Relaxed structures from a DFT study of adsorbed atomic Cu on the (100) surface of TiN (Fm-3m); unreconstructed, with the step along [010], on the vicinal (501) surface with terraces 10.5 Å wide, one Cu per 8.4 Å of step

They can include metastable forms, forms that only their symmetry keeps from distorting, and reference structures, such as a clean host or a free molecule. Many lattices were held, and may come from another functional.

A slab (1 Cu, 50 N and 50 Ti atoms), relaxed in PBEsol with the first 48 atoms held:
101
Lattice="8.4218 0 0 0 10.7357 0 0 0 23.9" pbc="T T F"
Ti 0 7.432 5.495
N 2.105 7.432 5.495
Ti 4.211 7.432 5.495
N 6.316 7.432 5.495
N 0 9.497 5.908
Ti 2.105 9.497 5.908
N 4.211 9.497 5.908
Ti 6.316 9.497 5.908
Ti 0 0.826 6.321
N 2.105 0.826 6.321
Ti 4.211 0.826 6.321
N 6.316 0.826 6.321
N 0 2.89 6.734
Ti 2.105 2.89 6.734
N 4.211 2.89 6.734
Ti 6.316 2.89 6.734
Ti 0 4.955 7.147
N 2.105 4.955 7.147
Ti 4.211 4.955 7.147
N 6.316 4.955 7.147
N 0 7.02 7.56
Ti 2.105 7.02 7.56
N 4.211 7.02 7.56
Ti 6.316 7.02 7.56
Ti 0 9.084 7.973
N 2.105 9.084 7.973
Ti 4.211 9.084 7.973
N 6.316 9.084 7.973
N 0 0.413 8.385
Ti 2.105 0.413 8.385
N 4.211 0.413 8.385
Ti 6.316 0.413 8.385
Ti 0 2.477 8.798
N 2.105 2.477 8.798
Ti 4.211 2.477 8.798
N 6.316 2.477 8.798
N 0 4.542 9.211
Ti 2.105 4.542 9.211
N 4.211 4.542 9.211
Ti 6.316 4.542 9.211
Ti 0 6.607 9.624
N 2.105 6.607 9.624
Ti 4.211 6.607 9.624
N 6.316 6.607 9.624
N 0 8.671 10.037
Ti 2.105 8.671 10.037
N 4.211 8.671 10.037
Ti 6.316 8.671 10.037
N 2.107 0.007 10.434
N 6.318 0.007 10.433
Ti 4.215 0.003 10.465
Ti 8.42 0.009 10.458
N 0.001 2.071 10.852
Ti 2.109 2.072 10.877
N 4.211 2.073 10.851
Ti 6.315 2.076 10.88
N 2.106 4.129 11.326
N 6.317 4.129 11.327
Ti 0.003 4.107 11.36
Ti 4.209 4.115 11.363
N -0.001 6.192 11.693
Ti 2.105 6.204 11.676
N 4.21 6.191 11.696
Ti 6.315 6.189 11.667
N 2.105 8.247 12.103
N 6.316 8.249 12.081
Ti 0.015 8.27 12.079
Ti 4.193 8.259 12.079
N 0.002 10.313 12.504
Ti 2.097 10.279 12.464
N 4.214 10.32 12.488
Ti 6.332 10.29 12.469
Ti 0.002 1.631 12.9
N 2.108 1.646 12.918
Ti 4.214 1.647 12.895
N 6.319 1.647 12.924
N 0.001 3.722 13.428
N 4.211 3.727 13.429
Ti 2.105 3.845 13.483
Ti 6.316 3.838 13.487
Ti 4.206 5.889 13.665
Ti 8.421 5.888 13.659
N 2.102 5.825 13.806
N 6.315 5.829 13.801
Ti 6.309 7.876 14.031
N 8.392 7.83 14.145
Ti 2.106 7.865 14.12
N 4.214 7.844 14.215
Ti 4.22 9.899 14.425
Ti 0.003 9.877 14.499
N 2.132 9.899 14.549
N 6.317 9.858 14.604
Ti 2.112 1.17 14.83
Ti 6.321 1.167 14.837
N 0.006 1.15 15.026
N 4.215 1.152 15.02
Ti 0.005 3.041 15.29
Ti 4.212 3.043 15.292
N 2.108 3.122 15.444
N 6.32 3.118 15.449
Cu 1.053 8.381 16.446

A slab (1 Cu, 50 N and 50 Ti atoms), relaxed in PBEsol with the first 48 atoms held:
101
Lattice="8.4218 0 0 0 10.7357 0 0 0 23.9" pbc="T T F"
Ti 0 7.432 5.495
N 2.105 7.432 5.495
Ti 4.211 7.432 5.495
N 6.316 7.432 5.495
N 0 9.497 5.908
Ti 2.105 9.497 5.908
N 4.211 9.497 5.908
Ti 6.316 9.497 5.908
Ti 0 0.826 6.321
N 2.105 0.826 6.321
Ti 4.211 0.826 6.321
N 6.316 0.826 6.321
N 0 2.89 6.734
Ti 2.105 2.89 6.734
N 4.211 2.89 6.734
Ti 6.316 2.89 6.734
Ti 0 4.955 7.147
N 2.105 4.955 7.147
Ti 4.211 4.955 7.147
N 6.316 4.955 7.147
N 0 7.02 7.56
Ti 2.105 7.02 7.56
N 4.211 7.02 7.56
Ti 6.316 7.02 7.56
Ti 0 9.084 7.973
N 2.105 9.084 7.973
Ti 4.211 9.084 7.973
N 6.316 9.084 7.973
N 0 0.413 8.385
Ti 2.105 0.413 8.385
N 4.211 0.413 8.385
Ti 6.316 0.413 8.385
Ti 0 2.477 8.798
N 2.105 2.477 8.798
Ti 4.211 2.477 8.798
N 6.316 2.477 8.798
N 0 4.542 9.211
Ti 2.105 4.542 9.211
N 4.211 4.542 9.211
Ti 6.316 4.542 9.211
Ti 0 6.607 9.624
N 2.105 6.607 9.624
Ti 4.211 6.607 9.624
N 6.316 6.607 9.624
N 0 8.671 10.037
Ti 2.105 8.671 10.037
N 4.211 8.671 10.037
Ti 6.316 8.671 10.037
N 2.105 0.009 10.435
N 6.316 0.008 10.432
Ti 4.212 0.005 10.466
Ti 8.42 0.012 10.468
Ti 2.108 2.079 10.869
N 4.209 2.073 10.853
Ti 6.311 2.075 10.877
N 8.419 2.074 10.855
N 2.106 4.129 11.326
N 6.316 4.129 11.329
Ti 4.213 4.114 11.36
Ti 8.421 4.113 11.35
N -0.001 6.19 11.697
Ti 2.107 6.191 11.668
N 4.21 6.189 11.692
Ti 6.313 6.193 11.671
Ti 0.001 8.265 12.078
N 2.104 8.253 12.081
Ti 4.208 8.258 12.076
N 6.316 8.251 12.082
Ti 2.103 10.301 12.473
N 4.209 10.32 12.492
Ti 6.316 10.293 12.465
N 8.42 10.324 12.492
N 2.106 1.647 12.937
Ti 4.192 1.647 12.898
N 6.315 1.65 12.921
Ti 0.017 1.664 12.902
N 4.212 3.725 13.427
N 0.002 3.732 13.452
Ti 2.091 3.824 13.508
Ti 6.334 3.835 13.49
Ti 0.001 5.878 13.66
Ti 4.208 5.887 13.657
N 2.106 5.829 13.799
N 6.314 5.828 13.803
Ti 2.1 7.878 14.03
Ti 6.317 7.875 14.033
N 0 7.837 14.213
N 4.208 7.838 14.217
Ti 4.208 9.894 14.429
Ti 8.417 9.899 14.437
N 2.105 9.856 14.59
N 6.312 9.858 14.601
Ti 6.303 1.163 14.833
Ti 2.115 1.154 14.914
N 4.211 1.146 15.025
N 8.393 1.141 14.979
Ti 4.219 3.043 15.291
Ti 8.41 3.009 15.371
N 2.147 3.145 15.414
N 6.309 3.11 15.454
Cu 0.602 1.106 17.099

A slab (1 Cu, 50 N and 50 Ti atoms), relaxed in PBEsol with the first 48 atoms held:
101
Lattice="8.4218 0 0 0 10.7357 0 0 0 23.9" pbc="T T F"
Ti 0 7.432 5.495
N 2.105 7.432 5.495
Ti 4.211 7.432 5.495
N 6.316 7.432 5.495
N 0 9.497 5.908
Ti 2.105 9.497 5.908
N 4.211 9.497 5.908
Ti 6.316 9.497 5.908
Ti 0 0.826 6.321
N 2.105 0.826 6.321
Ti 4.211 0.826 6.321
N 6.316 0.826 6.321
N 0 2.89 6.734
Ti 2.105 2.89 6.734
N 4.211 2.89 6.734
Ti 6.316 2.89 6.734
Ti 0 4.955 7.147
N 2.105 4.955 7.147
Ti 4.211 4.955 7.147
N 6.316 4.955 7.147
N 0 7.02 7.56
Ti 2.105 7.02 7.56
N 4.211 7.02 7.56
Ti 6.316 7.02 7.56
Ti 0 9.084 7.973
N 2.105 9.084 7.973
Ti 4.211 9.084 7.973
N 6.316 9.084 7.973
N 0 0.413 8.385
Ti 2.105 0.413 8.385
N 4.211 0.413 8.385
Ti 6.316 0.413 8.385
Ti 0 2.477 8.798
N 2.105 2.477 8.798
Ti 4.211 2.477 8.798
N 6.316 2.477 8.798
N 0 4.542 9.211
Ti 2.105 4.542 9.211
N 4.211 4.542 9.211
Ti 6.316 4.542 9.211
Ti 0 6.607 9.624
N 2.105 6.607 9.624
Ti 4.211 6.607 9.624
N 6.316 6.607 9.624
N 0 8.671 10.037
Ti 2.105 8.671 10.037
N 4.211 8.671 10.037
Ti 6.316 8.671 10.037
N 2.105 0.008 10.434
N 6.317 0.008 10.434
Ti 0 0.005 10.468
Ti 4.211 0.006 10.466
N 0 2.077 10.855
Ti 2.097 2.076 10.878
N 4.211 2.073 10.851
Ti 6.325 2.076 10.878
N 2.104 4.131 11.324
N 6.317 4.131 11.324
Ti 0 4.124 11.369
Ti 4.211 4.116 11.352
N 0 6.19 11.703
Ti 2.083 6.193 11.673
N 4.211 6.191 11.69
Ti 6.338 6.193 11.673
Ti 0 8.242 12.079
N 2.104 8.25 12.088
N 6.318 8.25 12.088
Ti 4.211 8.257 12.08
N 0 10.318 12.494
Ti 2.112 10.294 12.47
N 4.211 10.316 12.491
Ti 6.31 10.294 12.47
Ti 4.211 1.639 12.889
Ti 0 1.655 12.913
N 2.102 1.651 12.922
N 6.32 1.651 12.922
N 0 3.733 13.423
N 4.211 3.725 13.424
Ti 2.122 3.834 13.474
Ti 6.3 3.834 13.474
Ti 4.211 5.893 13.652
N 2.119 5.829 13.786
N 6.302 5.829 13.786
Ti 0 5.877 13.769
Ti 2.105 7.874 14.044
Ti 6.317 7.874 14.044
N 4.211 7.839 14.223
N 0 7.858 14.211
Ti 0 9.902 14.43
Ti 4.211 9.892 14.428
N 2.109 9.865 14.607
N 6.313 9.865 14.607
Ti 2.065 1.177 14.837
Ti 6.357 1.177 14.837
N 4.211 1.147 15.009
N 0 1.157 15.043
Ti 4.211 3.025 15.284
Ti 0 3.134 15.302
N 2.143 3.113 15.427
N 6.279 3.113 15.427
Cu 0 5.468 16.312

A slab (1 Cu, 50 N and 50 Ti atoms), relaxed in PBEsol with the first 48 atoms held:
101
Lattice="8.4218 0 0 0 10.7357 0 0 0 23.9" pbc="T T F"
Ti 0 7.432 5.495
N 2.105 7.432 5.495
Ti 4.211 7.432 5.495
N 6.316 7.432 5.495
N 0 9.497 5.908
Ti 2.105 9.497 5.908
N 4.211 9.497 5.908
Ti 6.316 9.497 5.908
Ti 0 0.826 6.321
N 2.105 0.826 6.321
Ti 4.211 0.826 6.321
N 6.316 0.826 6.321
N 0 2.89 6.734
Ti 2.105 2.89 6.734
N 4.211 2.89 6.734
Ti 6.316 2.89 6.734
Ti 0 4.955 7.147
N 2.105 4.955 7.147
Ti 4.211 4.955 7.147
N 6.316 4.955 7.147
N 0 7.02 7.56
Ti 2.105 7.02 7.56
N 4.211 7.02 7.56
Ti 6.316 7.02 7.56
Ti 0 9.084 7.973
N 2.105 9.084 7.973
Ti 4.211 9.084 7.973
N 6.316 9.084 7.973
N 0 0.413 8.385
Ti 2.105 0.413 8.385
N 4.211 0.413 8.385
Ti 6.316 0.413 8.385
Ti 0 2.477 8.798
N 2.105 2.477 8.798
Ti 4.211 2.477 8.798
N 6.316 2.477 8.798
N 0 4.542 9.211
Ti 2.105 4.542 9.211
N 4.211 4.542 9.211
Ti 6.316 4.542 9.211
Ti 0 6.607 9.624
N 2.105 6.607 9.624
Ti 4.211 6.607 9.624
N 6.316 6.607 9.624
N 0 8.671 10.037
Ti 2.105 8.671 10.037
N 4.211 8.671 10.037
Ti 6.316 8.671 10.037
N 2.105 0.007 10.435
N 6.316 0.007 10.433
Ti 4.213 0.002 10.466
Ti 8.419 0.002 10.466
N 0 2.073 10.849
N 4.211 2.073 10.849
Ti 2.105 2.072 10.881
Ti 6.316 2.073 10.871
N 2.105 4.137 11.292
N 6.316 4.134 11.317
Ti 4.221 4.119 11.351
Ti 8.412 4.119 11.351
N 0.002 6.193 11.71
Ti 2.105 6.189 11.686
N 4.209 6.193 11.71
Ti 6.316 6.198 11.669
Ti 0.008 8.264 12.085
N 2.105 8.253 12.11
Ti 4.203 8.264 12.085
N 6.316 8.255 12.087
Ti 2.105 10.313 12.476
N 4.212 10.322 12.496
Ti 6.316 10.3 12.467
N 8.42 10.322 12.496
Ti 4.217 1.645 12.895
Ti 8.416 1.645 12.895
N 2.105 1.652 12.928
N 6.316 1.653 12.918
Ti 2.105 3.741 13.336
N 4.216 3.72 13.406
N 8.416 3.72 13.406
Ti 6.316 3.842 13.46
Ti 4.235 5.887 13.707
Ti 8.397 5.887 13.707
N 2.105 5.838 13.809
N 6.316 5.839 13.807
Ti 6.316 7.89 14.043
Ti 2.105 7.901 14.075
N 4.214 7.857 14.22
N 8.419 7.857 14.22
Ti 4.215 9.912 14.436
Ti 8.418 9.912 14.436
N 2.105 9.893 14.62
N 6.316 9.877 14.613
Ti 6.316 1.178 14.832
Ti 2.105 1.209 14.863
N 4.214 1.179 15.022
N 8.419 1.179 15.022
Ti 4.248 3.099 15.287
Ti 8.385 3.099 15.287
N 6.316 3.143 15.435
Cu 2.105 5.008 15.52
N 2.105 3.139 15.555

A slab (1 Cu, 50 N and 50 Ti atoms), relaxed in PBEsol with the first 48 atoms held:
101
Lattice="8.4218 0 0 0 10.7357 0 0 0 23.9" pbc="T T F"
Ti 0 7.432 5.495
N 2.105 7.432 5.495
Ti 4.211 7.432 5.495
N 6.316 7.432 5.495
N 0 9.497 5.908
Ti 2.105 9.497 5.908
N 4.211 9.497 5.908
Ti 6.316 9.497 5.908
Ti 0 0.826 6.321
N 2.105 0.826 6.321
Ti 4.211 0.826 6.321
N 6.316 0.826 6.321
N 0 2.89 6.734
Ti 2.105 2.89 6.734
N 4.211 2.89 6.734
Ti 6.316 2.89 6.734
Ti 0 4.955 7.147
N 2.105 4.955 7.147
Ti 4.211 4.955 7.147
N 6.316 4.955 7.147
N 0 7.02 7.56
Ti 2.105 7.02 7.56
N 4.211 7.02 7.56
Ti 6.316 7.02 7.56
Ti 0 9.084 7.973
N 2.105 9.084 7.973
Ti 4.211 9.084 7.973
N 6.316 9.084 7.973
N 0 0.413 8.385
Ti 2.105 0.413 8.385
N 4.211 0.413 8.385
Ti 6.316 0.413 8.385
Ti 0 2.477 8.798
N 2.105 2.477 8.798
Ti 4.211 2.477 8.798
N 6.316 2.477 8.798
N 0 4.542 9.211
Ti 2.105 4.542 9.211
N 4.211 4.542 9.211
Ti 6.316 4.542 9.211
Ti 0 6.607 9.624
N 2.105 6.607 9.624
Ti 4.211 6.607 9.624
N 6.316 6.607 9.624
N 0 8.671 10.037
Ti 2.105 8.671 10.037
N 4.211 8.671 10.037
Ti 6.316 8.671 10.037
N 2.105 0.008 10.434
N 6.316 0.008 10.434
Ti 0 0.013 10.451
Ti 4.211 0.003 10.465
N 0 2.071 10.852
Ti 2.111 2.074 10.881
N 4.211 2.073 10.854
Ti 6.311 2.074 10.881
N 2.106 4.128 11.328
N 6.316 4.128 11.328
Ti 0 4.105 11.361
Ti 4.211 4.115 11.365
N 0 6.195 11.694
Ti 2.104 6.19 11.671
N 4.211 6.192 11.696
Ti 6.317 6.19 11.671
N 2.105 8.249 12.089
N 6.316 8.249 12.089
Ti 0 8.284 12.084
Ti 4.211 8.26 12.079
N 0 10.315 12.5
Ti 2.077 10.291 12.47
N 4.211 10.319 12.489
Ti 6.344 10.291 12.47
Ti 0 1.625 12.897
N 2.106 1.646 12.929
Ti 4.211 1.643 12.901
N 6.315 1.646 12.929
N 0 3.721 13.429
N 4.211 3.724 13.434
Ti 2.105 3.838 13.491
Ti 6.317 3.838 13.491
Ti 0 5.889 13.656
Ti 4.211 5.889 13.663
N 2.104 5.829 13.805
N 6.318 5.829 13.805
Ti 2.106 7.877 14.048
Ti 6.316 7.877 14.048
N 0 7.828 14.181
N 4.211 7.842 14.217
Ti 4.211 9.898 14.422
Ti 0 9.869 14.57
N 2.121 9.868 14.574
N 6.3 9.868 14.574
Ti 2.108 1.162 14.848
Ti 6.314 1.162 14.848
N 4.211 1.146 15.026
N 0 1.169 15.003
Ti 0 3.045 15.292
Ti 4.211 3.04 15.297
N 2.104 3.119 15.451
N 6.318 3.119 15.451
Cu 0 9.388 16.96

A slab (1 Cu, 50 N and 50 Ti atoms), relaxed in PBEsol with the first 48 atoms held:
101
Lattice="8.4218 0 0 0 10.7357 0 0 0 23.9" pbc="T T F"
Ti 0 7.432 5.495
N 2.105 7.432 5.495
Ti 4.211 7.432 5.495
N 6.316 7.432 5.495
N 0 9.497 5.908
Ti 2.105 9.497 5.908
N 4.211 9.497 5.908
Ti 6.316 9.497 5.908
Ti 0 0.826 6.321
N 2.105 0.826 6.321
Ti 4.211 0.826 6.321
N 6.316 0.826 6.321
N 0 2.89 6.734
Ti 2.105 2.89 6.734
N 4.211 2.89 6.734
Ti 6.316 2.89 6.734
Ti 0 4.955 7.147
N 2.105 4.955 7.147
Ti 4.211 4.955 7.147
N 6.316 4.955 7.147
N 0 7.02 7.56
Ti 2.105 7.02 7.56
N 4.211 7.02 7.56
Ti 6.316 7.02 7.56
Ti 0 9.084 7.973
N 2.105 9.084 7.973
Ti 4.211 9.084 7.973
N 6.316 9.084 7.973
N 0 0.413 8.385
Ti 2.105 0.413 8.385
N 4.211 0.413 8.385
Ti 6.316 0.413 8.385
Ti 0 2.477 8.798
N 2.105 2.477 8.798
Ti 4.211 2.477 8.798
N 6.316 2.477 8.798
N 0 4.542 9.211
Ti 2.105 4.542 9.211
N 4.211 4.542 9.211
Ti 6.316 4.542 9.211
Ti 0 6.607 9.624
N 2.105 6.607 9.624
Ti 4.211 6.607 9.624
N 6.316 6.607 9.624
N 0 8.671 10.037
Ti 2.105 8.671 10.037
N 4.211 8.671 10.037
Ti 6.316 8.671 10.037
N 2.106 0.005 10.442
N 6.316 0.007 10.433
Ti 4.213 0.004 10.464
Ti 8.419 0.008 10.459
N 0 2.071 10.853
Ti 2.108 2.072 10.88
N 4.21 2.072 10.851
Ti 6.313 2.077 10.879
N 2.106 4.128 11.323
N 6.316 4.128 11.327
Ti 0.002 4.108 11.359
Ti 4.209 4.112 11.361
N -0.001 6.189 11.692
Ti 2.105 6.198 11.671
N 4.21 6.189 11.694
Ti 6.315 6.187 11.663
N 2.104 8.246 12.103
N 6.315 8.248 12.078
Ti 0.011 8.265 12.079
Ti 4.197 8.259 12.078
Ti 2.095 10.281 12.472
N 4.211 10.318 12.491
Ti 6.324 10.29 12.468
N 8.42 10.313 12.503
Ti 0.001 1.636 12.899
N 2.105 1.648 12.92
Ti 4.209 1.645 12.896
N 6.315 1.648 12.923
N 4.21 3.724 13.429
N 8.42 3.722 13.427
Ti 2.104 3.836 13.482
Ti 6.315 3.839 13.487
Ti 4.209 5.885 13.662
Ti 8.419 5.885 13.657
N 2.102 5.82 13.809
N 6.315 5.828 13.799
Ti 6.312 7.87 14.028
Ti 2.107 7.839 14.09
N 4.219 7.837 14.205
N 8.403 7.831 14.175
Ti 4.228 9.895 14.435
Ti 8.393 9.885 14.479
N 2.132 9.892 14.585
N 6.314 9.856 14.605
Ti 2.108 1.174 14.838
Ti 6.316 1.174 14.837
N 4.213 1.153 15.019
N 8.418 1.155 15.02
Ti 0 3.043 15.292
Ti 4.209 3.044 15.293
N 2.104 3.125 15.448
N 6.315 3.12 15.449
Cu 1.733 9.11 16.379

A slab (1 Cu, 50 N and 50 Ti atoms), relaxed in PBEsol with the first 48 atoms held:
101
Lattice="8.4218 0 0 0 10.7357 0 0 0 23.9" pbc="T T F"
Ti 0 7.432 5.495
N 2.105 7.432 5.495
Ti 4.211 7.432 5.495
N 6.316 7.432 5.495
N 0 9.497 5.908
Ti 2.105 9.497 5.908
N 4.211 9.497 5.908
Ti 6.316 9.497 5.908
Ti 0 0.826 6.321
N 2.105 0.826 6.321
Ti 4.211 0.826 6.321
N 6.316 0.826 6.321
N 0 2.89 6.734
Ti 2.105 2.89 6.734
N 4.211 2.89 6.734
Ti 6.316 2.89 6.734
Ti 0 4.955 7.147
N 2.105 4.955 7.147
Ti 4.211 4.955 7.147
N 6.316 4.955 7.147
N 0 7.02 7.56
Ti 2.105 7.02 7.56
N 4.211 7.02 7.56
Ti 6.316 7.02 7.56
Ti 0 9.084 7.973
N 2.105 9.084 7.973
Ti 4.211 9.084 7.973
N 6.316 9.084 7.973
N 0 0.413 8.385
Ti 2.105 0.413 8.385
N 4.211 0.413 8.385
Ti 6.316 0.413 8.385
Ti 0 2.477 8.798
N 2.105 2.477 8.798
Ti 4.211 2.477 8.798
N 6.316 2.477 8.798
N 0 4.542 9.211
Ti 2.105 4.542 9.211
N 4.211 4.542 9.211
Ti 6.316 4.542 9.211
Ti 0 6.607 9.624
N 2.105 6.607 9.624
Ti 4.211 6.607 9.624
N 6.316 6.607 9.624
N 0 8.671 10.037
Ti 2.105 8.671 10.037
N 4.211 8.671 10.037
Ti 6.316 8.671 10.037
N 2.105 0.007 10.433
N 6.315 0.005 10.443
Ti 0.001 0.008 10.46
Ti 4.209 0.004 10.465
N -0.001 2.072 10.853
Ti 2.108 2.077 10.879
N 4.212 2.073 10.851
Ti 6.313 2.072 10.881
N 2.106 4.129 11.326
N 6.316 4.13 11.323
Ti 4.212 4.114 11.361
Ti 8.42 4.11 11.359
N 0.001 6.191 11.692
Ti 2.107 6.189 11.665
N 4.212 6.191 11.694
Ti 6.316 6.201 11.671
N 2.106 8.25 12.08
N 6.317 8.248 12.104
Ti 4.224 8.261 12.078
Ti 8.411 8.267 12.08
N 0.001 10.315 12.503
Ti 2.096 10.292 12.469
N 4.209 10.32 12.492
Ti 6.325 10.282 12.473
Ti 4.211 1.647 12.896
N 6.314 1.649 12.919
Ti 8.42 1.637 12.899
N 2.105 1.65 12.923
N 0.001 3.724 13.427
N 4.21 3.727 13.428
Ti 2.106 3.842 13.485
Ti 6.317 3.839 13.48
Ti 0.002 5.888 13.658
Ti 4.212 5.888 13.662
N 2.107 5.83 13.8
N 6.32 5.823 13.808
Ti 2.11 7.873 14.03
Ti 6.316 7.842 14.091
N 0.018 7.834 14.176
N 4.203 7.84 14.207
Ti 4.193 9.898 14.436
Ti 0.027 9.887 14.48
N 2.106 9.86 14.607
N 6.29 9.893 14.591
Ti 2.104 1.177 14.837
Ti 6.312 1.178 14.837
N 0.002 1.158 15.02
N 4.207 1.157 15.019
Ti 4.212 3.048 15.293
Ti 8.419 3.046 15.292
N 2.104 3.124 15.448
N 6.316 3.129 15.447
Cu 6.697 9.101 16.382

A slab (1 Cu, 50 N and 50 Ti atoms), relaxed in PBEsol with the first 48 atoms held:
101
Lattice="8.4218 0 0 0 10.7357 0 0 0 23.9" pbc="T T F"
Ti 0 7.432 5.495
N 2.105 7.432 5.495
Ti 4.211 7.432 5.495
N 6.316 7.432 5.495
N 0 9.497 5.908
Ti 2.105 9.497 5.908
N 4.211 9.497 5.908
Ti 6.316 9.497 5.908
Ti 0 0.826 6.321
N 2.105 0.826 6.321
Ti 4.211 0.826 6.321
N 6.316 0.826 6.321
N 0 2.89 6.734
Ti 2.105 2.89 6.734
N 4.211 2.89 6.734
Ti 6.316 2.89 6.734
Ti 0 4.955 7.147
N 2.105 4.955 7.147
Ti 4.211 4.955 7.147
N 6.316 4.955 7.147
N 0 7.02 7.56
Ti 2.105 7.02 7.56
N 4.211 7.02 7.56
Ti 6.316 7.02 7.56
Ti 0 9.084 7.973
N 2.105 9.084 7.973
Ti 4.211 9.084 7.973
N 6.316 9.084 7.973
N 0 0.413 8.385
Ti 2.105 0.413 8.385
N 4.211 0.413 8.385
Ti 6.316 0.413 8.385
Ti 0 2.477 8.798
N 2.105 2.477 8.798
Ti 4.211 2.477 8.798
N 6.316 2.477 8.798
N 0 4.542 9.211
Ti 2.105 4.542 9.211
N 4.211 4.542 9.211
Ti 6.316 4.542 9.211
Ti 0 6.607 9.624
N 2.105 6.607 9.624
Ti 4.211 6.607 9.624
N 6.316 6.607 9.624
N 0 8.671 10.037
Ti 2.105 8.671 10.037
N 4.211 8.671 10.037
Ti 6.316 8.671 10.037
N 2.105 0.005 10.443
N 6.316 0.007 10.434
Ti 4.213 0.006 10.464
Ti 8.42 0.006 10.464
N 0.001 2.073 10.852
Ti 2.105 2.072 10.88
N 4.21 2.073 10.852
Ti 6.316 2.077 10.879
N 2.105 4.13 11.322
N 6.316 4.13 11.326
Ti 0.002 4.112 11.36
Ti 4.209 4.112 11.36
N 0 6.191 11.693
Ti 2.105 6.201 11.67
N 4.211 6.191 11.693
Ti 6.316 6.19 11.664
N 2.105 8.248 12.105
Ti 0.013 8.263 12.08
Ti 4.198 8.263 12.08
N 6.316 8.25 12.08
Ti 2.105 10.282 12.471
N 4.212 10.318 12.5
Ti 6.316 10.292 12.472
N 8.42 10.318 12.5
Ti 0 1.643 12.897
Ti 4.211 1.643 12.897
N 2.105 1.651 12.918
N 6.316 1.651 12.923
N 4.212 3.726 13.427
N 8.421 3.726 13.427
Ti 2.105 3.839 13.48
Ti 6.316 3.843 13.485
Ti 4.212 5.888 13.66
Ti 8.421 5.888 13.66
N 2.105 5.822 13.807
N 6.316 5.831 13.799
Ti 6.316 7.874 14.029
Ti 2.105 7.835 14.095
N 4.224 7.837 14.192
N 8.408 7.837 14.192
Ti 4.229 9.893 14.457
Ti 8.403 9.893 14.457
N 2.105 9.901 14.586
N 6.316 9.859 14.609
Ti 2.105 1.181 14.835
Ti 6.316 1.178 14.837
N 4.213 1.158 15.021
N 8.42 1.158 15.021
Ti 0.001 3.049 15.292
Ti 4.209 3.049 15.292
N 2.105 3.132 15.447
N 6.316 3.125 15.448
Cu 2.105 9.069 16.377
